Simulation summary

* Fe4DyBaO7 (#4): r²SCAN+U net magnetic moment excluding 4f moments 1 μB per formula unit, magnetization μ₀M without 4f moments 0.064 T
* Cr2HoKO8 (#164): r²SCAN shifted to the HSE06 gap long-wavelength refractive index 1.91, high-frequency dielectric constant 3.65, real part of the complex refractive index at 589 nm 1.99, birefringence in the long-wavelength limit 0.035, birefringence Δn at 589 nm 0.030, V-number 16
* Zn2Ba3Ge4 (#12): DFT (r2SCAN) minimum zinc–germanium bond distance d_min 2.48 Å, minimum barium–germanium bond distance d_min 3.46 Å, minimum barium–zinc bond distance d_min 3.48 Å
* CaMg2Ru (Cmcm), 99Ru Mössbauer spectrum: DFT (r2SCAN) Ru isomer shift relative to Ru metal -0.16 mm/s, Ru Mössbauer quadrupole coupling constant e²qQ -0.23 mm/s, V_zz at the Ru nucleus -2.96 ×10²¹ V/m², ruthenium electric field gradient (EFG) asymmetry parameter 0.85
* PbAl12O19 (P63/mmc): r²SCAN shifted to the HSE06 gap direct absorption onset at α = 1 μm⁻¹ 5.89 eV, calculated absorption onset energy minus bandgap 0.11 eV, direct absorption onset at α = 10 μm⁻¹ 5.91 eV, direct absorption coefficient at 589 nm 0.00 per μm, maximum theoretical PV efficiency for a 0.5-micrometer-thick absorber (direct absorption only) 0.0 %
* Mn4HfSc (#216): DFT (r2SCAN) Fermi-level density of states 0.63 per eV per atom
* RhY3Se2 (#71): hybrid DFT (HSE06) max. abs. magnetic moment per Y atom (within atomic spheres) 0.16 μB
* Zn4Mg5Ba2 (#12): DFT (r2SCAN) Fermi-level density of states 0.55 per eV per atom